DFT results

At the r2SCAN on r2SCAN+rVV10 geometries level, intact adsorbed (benzene)(1,3-cyclohexadiene)ruthenium on clean RuAl(110) (adsorbed at an areal density of 1.00/nm²) (remark: partly dissociated, with a bond stretched by over 18%; at best metastable, as a reacted form is lower) shows a work function with the adsorbate of 3.30 eV.
According to PBEsol on r2SCAN+rVV10 geometries, a Pca2_1 Hf0.5Zr0.5O2 (110) slab in vacuum (8 cation layers) ([001] polar axis, Hf and Zr on alternating atomic planes, HCl adsorbed on both surfaces at 3 per 37 Å² each) (remark: not checked against measurements; sensitive to the arrangement of H) has a magnitude of the difference between its faces' vacuum levels of 0.01 eV.